r²SCAN+rVV10 run on (001) KAgS surface (space group #129) finished: semilocal ionisation energy = 2.26 eV, semilocal electron affinity = 1.14 eV
r²SCAN+rVV10 run on (111) Pb4O3Br2 surface (space group #68), against: water (remark: about 0.4 eV less on a face of like energy) finished: semilocal ionisation energy = 5.24 eV, semilocal electron affinity = 3.59 eV
r²SCAN+U+rVV10 run on LiCa2Mg12Ni4AlO20 (space group C2/m), (001) surface, against: Si finished: semilocal ionisation energy = 4.39 eV, semilocal electron affinity = 0.57 eV
r²SCAN+rVV10 run on (001) Mg2HgTe3 surface (space group #58) finished: semilocal ionisation energy = 5.60 eV, semilocal electron affinity = 4.04 eV
r²SCAN+rVV10 run on Cs2Cu2TiSnO6 (space group P21/m), (001) surface finished: semilocal ionisation energy = 3.02 eV, semilocal electron affinity = 1.56 eV
r²SCAN+rVV10 run on (10-14) TlYS2 surface (space group #166) finished: semilocal ionisation energy = 4.35 eV, semilocal electron affinity = 2.62 eV
r²SCAN+U+rVV10 run on Na2Mo3F20 (space group P-3), (0001) surface finished: semilocal ionisation energy = 10.56 eV, semilocal electron affinity = 7.99 eV
r2SCAN run on K4BaTeBr4 (space group I4/m), (110) surface (remark: about 0.3 eV more on a face of like energy) finished: semilocal ionisation energy = 3.86 eV, semilocal electron affinity = 1.11 eV
r2SCAN run on Zn2SiO4 (space group I-42d), (110) surface, atoms: as cut, against: CdTe finished: semilocal ionisation energy = 8.52 eV, semilocal electron affinity = 5.13 eV, barrier for electrons from CdTe without a hybrid = -0.79 eV, barrier for holes from CdTe without a hybrid = 3.01 eV, limiting barrier from CdTe without a hybrid = -0.79 eV
r²SCAN+rVV10 run on (110) Cd2SiTe4 surface (space group #82) (remark: from the mean of two faces 0.3 eV apart; about 0.5 eV less on a face of like energy) finished: semilocal ionisation energy = 5.67 eV, semilocal electron affinity = 4.14 eV
r²SCAN+rVV10 run on (0001) La2SiF2 surface (space group #164) finished: semilocal ionisation energy = 2.52 eV, semilocal electron affinity = 2.24 eV
r²SCAN+rVV10 run on LiAlTe2 (lithium aluminum telluride) (space group #33), (010) facet, against: water finished: semilocal ionisation energy = 5.81 eV, semilocal electron affinity = 3.15 eV
r²SCAN+rVV10 run on (100) BaGeN2 surface (space group #64) finished: semilocal ionisation energy = 4.86 eV, semilocal electron affinity = 2.15 eV
r2SCAN run on K3DySc2O6 (space group P63/mcm), (10-10) surface (remark: 4f levels left out) finished: semilocal ionisation energy = 3.48 eV, semilocal electron affinity = -0.89 eV
r2SCAN run on Ba2BiSbO6 (space group R-3), (11-20) surface finished: semilocal ionisation energy = 5.16 eV, semilocal electron affinity = 2.82 eV
r2SCAN run on (010) double perovskite La2MgHfO6 surface, against: GaAs (remark: about 1.1 eV less on a face of like energy) finished: semilocal ionisation energy = 6.29 eV, semilocal electron affinity = 1.31 eV